Calculated properties

crystal & symmetry & system & functional & remark & result \\
\hline
Sn$_{5}$In$_{3}$Ag$_{2}$Au$_{2}$ & Fmm2 & - & DFT (r2SCAN) & - & formation energy -0.05 eV per atom \\
RhPtB$_{2}$ & F222 & - & DFT (r2SCAN) & doubtful: the cell and its end members may not have kept one structure & energy of mixing from PtB and RhB in the I4/mmm structure -8.396 meV/atom \\
TaHf$_{2}$C$_{2}$ & R-3m & - & PET-OMAD-S (machine-learned potential) & - & elastic constant C44 119.6 GPa; Poisson's ratio (Hill average) 0.237; longitudinal speed of sound in a polycrystal 5.137 km/s; transverse speed of sound in a polycrystal 3.017 km/s; elastic Debye temperature 414.5 K \\
AuBSe$_{2}$ & I-42d & - & DFT (LDA) & doubtful: it includes the strain energy of another functional's geometry & formation energy 0.09 eV per atom \\
AlAuTa & P6$_{3}$/mmc & - & DFT-PBEsol & - & volume 16.3 Å³ per atom \\
Sn$_{2}$CdPbSe$_{4}$ & P2/m & -0.75% [100] uniaxial strain & HISS & - & computed band gap 0.00 eV \\
O (oxygen) & P4$_{2}$/mnm & - & r2SCAN+SOC & - & magnetic moment 1.00 μB per atom \\
PbSnIn$_{2}$ & I-4m2 & - & SOGGA & - & density of states within about 0.2 eV of the Fermi level 0.532 states/eV per atom \\